Simulation summary

gas-phase transition state leading from HF + Si(OH)(OSiH3)3 to H2O + SiF(OSiH3)3, singlet path; second reactant: a molecular model of a lone silanol; surface modeled: silica by ωB97X-D3(BJ) → H-F distance (breaking bond) 1.34 Å, H-F Mayer bond order (breaking bond) 0.27, Si-O distance (breaking bond) 1.80 Å, Si-O Mayer bond order (breaking bond) 0.83, H-O distance (forming bond) 1.07 Å, H-O Mayer bond order (forming bond) 0.66